At the PBEsol level, orthorhombic W2MoO9 [Cmmm] (+2.25% shear deformation between [001] and [100]) shows an energy relative to the unstrained structure of 1.377 meV/atom and a shear stress of 1.346 GPa.

According to MACE-MPA-0 (machine-learned potential), CaCl2-type calcium dibromide [Pnnm] ((100) biaxial strain, ε = -1.2%) (remark: doubtful) has an energy relative to the unstrained structure of 0.786 meV/atom and a mean in-plane normal stress in the tension-positive convention of -0.268 GPa.

At the non-SCC DFTB (tight binding) level, α-quartz silicon(IV) oxide [P3221] ((0001) biaxial strain, ε = +0.8%) shows an energy relative to the unstrained structure of 0.344 meV/atom and a mean in-plane normal stress in the tension-positive convention of 0.572 GPa.

According to PET-OMAD-S (machine-learned potential), erniggliite (Tl2As2SnS6) ((0001) biaxial strain, ε = -1.2%) has an energy relative to the unstrained structure of 2.088 meV/atom and a mean in-plane normal stress in the tension-positive convention of -1.109 GPa.

According to PET-OMAD-S (machine-learned potential), luzonite-type In3GaAs4 [P-43m] (-3% uniaxial strain along [110]) has an energy relative to the unstrained structure of 5.744 meV/atom and a uniaxial stress (tension positive) of -2.285 GPa.

At the PBE level, orthorhombic zirconium diantimonide (ZrSb2) [Fddd] ((100) biaxial strain, ε = -1.5%) (remark: doubtful) shows an energy relative to the unstrained structure of 5.779 meV/atom.

According to PET-OMat-S (machine-learned potential), D019 Ti3Ga [P63/mmc] (+3% shear deformation between [11-20] and [0001]) has an energy relative to the unstrained structure of 2.656 meV/atom and a shear stress of 1.755 GPa.

At the EAM (force field) level, hexagonal AlCu [P-6m2] (under uniaxial strain of +1% in the [1-100] direction) shows an energy relative to the unstrained structure of 0.502 meV/atom and a uniaxial stress (tension positive) of 1.206 GPa.

At the PBE level, rhombohedral SiGe [R3m] ((0001) biaxial strain, ε = +0.5%) shows an energy relative to the unstrained structure of 0.602 meV/atom and a mean in-plane normal stress in the tension-positive convention of 0.893 GPa.

According to PET-MAD-S 1.6 (machine-learned potential), rhombohedral Na3Li2F5 [R-3m] (under uniaxial strain of +3% in the [0001] direction) has an energy relative to the unstrained structure of 2.823 meV/atom and a uniaxial stress (tension positive) of 2.910 GPa.

According to PET-MAD-S 1.6 (machine-learned potential), Ta3Mo5 [Pmmm] (-1.5% biaxial strain in the (010) plane) has an energy relative to the unstrained structure of 6.742 meV/atom and a mean in-plane normal stress in the tension-positive convention of -4.591 GPa.

According to GFN1-xTB (tight binding), Ge7Si [P3m1] (+1% biaxial strain in the (0001) plane) has an energy relative to the unstrained structure of 2.121 meV/atom and a mean in-plane normal stress in the tension-positive convention of 1.382 GPa.

According to GFN1-xTB (tight binding), rhombohedral PbSi5N8 [R-3m] ((0001) biaxial strain, ε = +1.5%) has an energy relative to the unstrained structure of 6.106 meV/atom and a mean in-plane normal stress in the tension-positive convention of 6.558 GPa.

At the r2SCAN level, CSi7 [Amm2] (+2.4% biaxial strain in the (100) plane, other dimensions held) (remark: doubtful) shows an energy relative to the unstrained structure of 16.84 meV/atom.

According to PET-OMat-S (machine-learned potential), tetragonal Ta5Ge3 [I4/mcm] (under uniaxial strain of -0.5% in the [110] direction) has an energy relative to the unstrained structure of 0.387 meV/atom and a uniaxial stress (tension positive) of -1.475 GPa.

According to PET-OMAD-S (machine-learned potential), orthorhombic Ti2Nb3CN4 [Immm] ((010) biaxial strain, ε = +2.4%) has an energy relative to the unstrained structure of 21.72 meV/atom and a mean in-plane normal stress in the tension-positive convention of 13.37 GPa.

At the LDA level, Sc2Se2Te [R3m] (-1.5% biaxial strain in the (0001) plane) shows an energy relative to the unstrained structure of 3.270 meV/atom and a mean in-plane normal stress in the tension-positive convention of -1.333 GPa.

According to SevenNet-0 (machine-learned potential), CoNb3S6 [P6322] (+3% biaxial strain in the (0001) plane, other dimensions held) has an energy relative to the unstrained structure of 22.09 meV/atom and a mean in-plane normal stress in the tension-positive convention of 6.591 GPa.

At the SevenNet-l3i5 (machine-learned potential) level, 8H-ZnS [P63mc] (+1% uniaxial strain along [0001]) shows an energy relative to the unstrained structure of 0.659 meV/atom and a uniaxial stress (tension positive) of 1.046 GPa.

At the PET-OMat-S (machine-learned potential) level, a sheet of NbPtS4 (+2.4% biaxial strain in its plane) shows an energy relative to the unstrained structure of 7.841 meV/atom and a mean in-plane 2D stress (positive = tensile) of 1.460 N/m.

According to LDA, trigonal Cu2CdSnO4 [P-3m1] (ε_biax = +1.6% in the (11-20) plane, all other strains zero) has an energy relative to the unstrained structure of 6.337 meV/atom and a mean in-plane normal stress in the tension-positive convention of 4.691 GPa.

According to PBE, 4H-germanium (ε_biax = +2.4% in the (0001) plane, all other strains zero) has an energy relative to the unstrained structure of 12.09 meV/atom and a mean in-plane normal stress in the tension-positive convention of 3.259 GPa.

According to PBEsol, Ta3Nb2Ru5 [P4/mmm] (-1% biaxial strain in the (110) plane) (remark: doubtful) has an energy relative to the unstrained structure of 2.911 meV/atom.

At the PBEsol level, HfZrO4 [P21] (+3.6% biaxial strain in the (010) plane, other dimensions held) shows an energy relative to the unstrained structure of 36.20 meV/atom and a mean in-plane normal stress in the tension-positive convention of 13.78 GPa.

According to LAK, trigonal MgZn2S2Se [P3m1] ((0001) biaxial strain, ε = +3%) has an energy relative to the unstrained structure of 16.36 meV/atom and a mean in-plane normal stress in the tension-positive convention of 4.038 GPa.

According to PET-OMat-S (machine-learned potential), W3Mo5 [Cmm2] (+3.6% uniaxial strain along [100], other dimensions held) has an energy relative to the unstrained structure of 27.33 meV/atom and a uniaxial stress (tension positive) of 14.66 GPa.

According to PBE, cubic TiPtSi [F-43m] (under uniaxial strain of -0.5% in the [001] direction) has an energy relative to the unstrained structure of 0.179 meV/atom and a uniaxial stress (tension positive) of -0.631 GPa.

At the PBE+D3 level, a two-dimensional structure of diarsenic triselenide (As2Se3) (ε_biax = +2.4% in plane) shows an energy relative to the unstrained structure of 4.384 meV/atom and a mean in-plane 2D stress (positive = tensile) of 0.639 N/m.

According to PBE, a two-dimensional structure of SnZnSSe (uniaxial strain εyy = +2%, y in-plane and ⊥ shortest lattice vector) (remark: doubtful: it relaxed to a cell whose proportions differ from the given one's by over 8%) has an energy relative to the unstrained structure of 0.012 meV/atom and a uniaxial stress (tension positive) of 0.065 N/m.

According to PET-MAD-S 1.6 (machine-learned potential), a two-dimensional structure of HfSnSe2Te2 (ε_biax = -1.5% in plane) has an energy relative to the unstrained structure of 3.860 meV/atom and a mean in-plane 2D stress (positive = tensile) of -0.946 N/m.

According to PET-OMat-S (machine-learned potential), trigonal FeCoNi [P3m1] (+3.6% shear deformation between [0001] and [1-100]) has an energy relative to the unstrained structure of 1.518 meV/atom and a shear stress of 1.161 GPa.

At the PET-MAD-S 1.6 (machine-learned potential) level, CdZn2O3 [Imm2] (+0.75% biaxial strain in the (001) plane) shows an energy relative to the unstrained structure of 0.319 meV/atom and a mean in-plane normal stress in the tension-positive convention of 0.492 GPa.